{"compound": "methylated amorphous SiO2 with 2.8 Si-CH3/nm² and 1.4 OH/nm² (model of SiOCH)", "system": "inhibitor layer of butyltrihydroxysilane (bound by Si(nBu)(OH)3 → SiC4H11O3* + H*, opening a bond of the surface), surface cell area 1.45 nm²", "method": "optB88-vdW//r²SCAN+rVV10", "remark": "r2SCAN+rVV10 missed its lab check on layers' densities and losses; one patch of a glass that a learned potential made; the slab may have a lower form", "full-layer coverage, until sites run out or further molecules gain over 0.5 eV less than the first [molecules per nm²]": 2.8}
{"compound": "a-Al2O3 with a surface OH coverage of 7.2 per nm²", "system": "inhibitor layer of (dimethylamino)dimethyl(3,3,3-trifluoropropyl)silane (bound by SiMe2(C2H4CF3)(NMe2) + H* → SiC5H10F3* + C2H7N), surface cell area 1.11 nm²", "method": "rev-vdW-DF2//r²SCAN+rVV10", "remark": "r2SCAN+rVV10 missed its lab check on layers' densities and losses; one patch of a glass that a learned potential made; the slab has a lower form", "full-layer coverage, until sites run out or further molecules gain over 0.5 eV less than the first [molecules per nm²]": 2.7}